Computed values

With rev-vdW-DF2, we obtain for the CoCl2/CoAl(110) adsorption system (Al/Co-terminated, 5.5 C2H5/nm² preadsorbed) (lateral cell area: 0.91 nm²) (remark: the layer rearranges into a higher form than its reference, and a lower one may exist; the search may have missed a lower arrangement of the layer) a nearest surface Al distance from adsorbate Co of 2.33 Å, a shortest bond from adsorbate Co to surface Co of 2.43 Å, a nearest surface Co distance from adsorbate Cl of 2.28 Å and a max. Co-Cl bond length (adsorbate) of 2.19 Å.